densified SiO2 glass, one CO2 molecule, bottleneck of the migration path in one cell (ring of 10 Si, 10 O), centred 1.97 Å from the nearest unperturbed host atom, with a shortest contact of 2.47 Å between O and O by r²SCAN+rVV10 (remark: not checked against measurements; the glass is a bond-switching model) -> ETS − E_gas for permeation (TS: highest point of the easiest path through the glass, gas: free-gas reference state) 1.76 eV, diffusion activation energy ED (maximum along the most favourable pathway through the glass, measured from the most stable site) 2.06 eV, ZPE-corrected minus uncorrected permeation barrier 0.05 eV